DFT results

1. Mn2FeGe3(110) (Cmmm), outermost layer MnGe, subsurface Ge: r²SCAN work function 4.3 eV
2. Co7Ni3(001) (Amm2), outermost layer CoNi, subsurface CoNi and 2 Co: r²SCAN work function 4.6 eV